gaseous CdMe⁻, singlet, anion of: methylcadmium
functional: ωB97X-D3(BJ)
distance between Cd and C: 2.348 Å